First-principles data

Compound & Space group & Functional & Remark & Heat of formation [eV per atom] \\
\hline
RbPS2 & Cc & hybrid DFT (HSE06) & - & -0.71 \\
hexagonal IrCu$_3$ & P6$_3$/mmc & DFT (LDA) & - & 0.16 \\
rhombohedral PbMgC$_2$O$_6$ & R$\bar{3}$ & BLYP & - & -1.81 \\
trigonal Al$_3$PSb$_2$ & P3m1 & r2SCAN+D3(BJ)-ATM & - & -0.32 \\
LaPdAl4Ge2 & R-3m & DFT (LDA) & doubtful: it includes the strain energy of another functional's geometry & -0.60 \\
cubic indium digermanate & - & WC & doubtful: it includes the strain energy of another functional's geometry & -1.70 \\
AlB2-type ScZn$_2$ & - & RPA@r2SCAN & - & -0.35 \\
orthorhombic Zr$_2$Zn$_2$Sn & Cmmm & DFT (LDA) & doubtful: it includes the strain energy of another functional's geometry & -0.44 \\